According to rev-vdW-DF2, D023 zirconium trialuminide has a harmonic formation enthalpy at 298 K of -0.495 eV atom⁻¹. At the RPBE//rev-vdW-DF2 level, A15 Nb3Al (Pm-3n) shows a harmonic formation enthalpy at 298 K of -0.188 eV atom⁻¹. According to rev-vdW-DF2, Pt3I8 (P4_12_12, No. 92) (remark: not checked against measurements) has a ΔH_f(298 K) from Pt(s) and I2(g, 1 bar), harmonic approximation of -0.399 eV atom⁻¹. At the rev-vdW-DF2 level, rhodium monohydride (RhH) (Fm-3m, No. 225) (remark: not checked against measurements) shows a ΔH_f(298 K) from Rh(s) and H2(g, 1 bar), harmonic approximation of 0.040 eV atom⁻¹. According to RPBE//rev-vdW-DF2, α-aluminum hydride (remark: not checked against measurements) has a ΔH_f(298 K) from Al(s) and H2(g, 1 bar), harmonic approximation of 0.090 eV atom⁻¹. At the rev-vdW-DF2 level, Hf3Si2 (P4/mbm, No. 127) shows a harmonic formation enthalpy at 298 K of -0.785 eV atom⁻¹. At the rev-vdW-DF2 level, scandium monochloride (ScCl) (R-3m, No. 166) (remark: not checked against measurements; open d shells are described poorly without a U) shows a ΔH_f(298 K) from Sc(s) and Cl2(g, 1 bar), harmonic approximation of -1.565 eV atom⁻¹. At the r2SCAN+rVV10//rev-vdW-DF2 level, WCl4 (C2/m) (remark: not checked against measurements; has imaginary modes) shows a ΔH_f(298 K) from W(s) and Cl2(g, 1 bar), harmonic approximation of -1.095 eV atom⁻¹. At the RPBE//rev-vdW-DF2 level, Rh3P2 (P-4m2, No. 115) (remark: not checked against measurements; has imaginary modes) shows a harmonic formation enthalpy at 298 K relative to solid Rh and black P of -0.680 eV atom⁻¹. At the r2SCAN+rVV10//rev-vdW-DF2 level, pyrite-type silicon diphosphide (Pa-3, No. 205) (remark: not checked against measurements) shows a harmonic formation enthalpy at 298 K relative to solid Si and black P of -0.174 eV atom⁻¹. According to r2SCAN+rVV10//rev-vdW-DF2, Hf3Al2 (P4_2/mnm, No. 136) has a harmonic formation enthalpy at 298 K of -0.378 eV atom⁻¹. At the RPBE//rev-vdW-DF2 level, Zr3N4 (Pnma) (remark: not checked against measurements) shows a ΔH_f(298 K) from Zr(s) and N2(g, 1 bar), harmonic approximation of -1.360 eV atom⁻¹. According to RPBE//rev-vdW-DF2, 3C-SiC (F-43m) (remark: not checked against measurements) has a harmonic formation enthalpy at 298 K of -0.188 eV atom⁻¹. According to optB88-vdW//rev-vdW-DF2, C15 ScAl2 (Fd-3m, No. 227) has a harmonic formation enthalpy at 298 K of -0.504 eV atom⁻¹. At the r2SCAN+rVV10//rev-vdW-DF2 level, Ta5B6 (Cmmm) (remark: not checked against measurements) shows a harmonic formation enthalpy at 298 K of -0.873 eV atom⁻¹. According to r2SCAN+rVV10//rev-vdW-DF2, C15 HfZn2 (remark: not checked against measurements) has a harmonic formation enthalpy at 298 K of -0.301 eV atom⁻¹.